Computed values

Formula & Symmetry & Case & Method & Remark & Surface energy σ [J/m2] \\
\hline
MgCdZn2O4 & P3m1 & (11-20) surface, 8.2 Å film & SevenNet-l3i5 (machine-learned potential) & - & 0.82 \\
LuNi4P2 & P42/mnm, no. 136 & (001)-oriented surface, film 7.1 angstroms in thickness & PBE & doubtful: it includes the strain energy of another functional's geometry & 1.83 \\
PtCoO2 & R-3m & (11-20) surface, 8.4 Å film & PBEsol & - & 1.79 \\
MgZn2O3 & C2/m, no. 12 & (100)-oriented surface, film 8.9 angstroms in thickness & LDA & - & 2.05 \\
NiAg2Al3 & P4/mmm & (110) surface, 8.4 Å film & LDA & doubtful: it includes the strain energy of another functional's geometry & 1.47 \\
RbSn3 & P63/mmc, no. 194 & (0001)-oriented surface, film 10.7 angstroms in thickness & PBEsol & - & 0.28 \\
TiTaSi4 & P21/m, no. 11 & (010)-oriented surface, film 3.6 angstroms in thickness & RPBE & doubtful: it includes the strain energy of another functional's geometry & 1.51 \\
ScGaN2 & P3m1, no. 156 & (11-20)-oriented surface, film 6.8 angstroms in thickness & PBE & - & 1.30 \\
CoNiGeSi & Pmn21 & (010) surface, 16.0 Å film & AM05 & doubtful: it includes the strain energy of another functional's geometry & 2.46 \\
calcium diantimonide & Cmcm, no. 63 & (100)-oriented surface, film 9.1 angstroms in thickness & SevenNet-l3i5 (machine-learned potential) & - & 0.41 \\
Nb2C & Pnma & (100) surface, 10.9 Å film & PET-MAD-S 1.6 (machine-learned potential) & - & 3.19 \\
zinc-blende CdSe & F-43m & (110) surface, 11.0 Å film & MACE-MPA-0+D3(BJ) (machine-learned potential) & - & 0.45 \\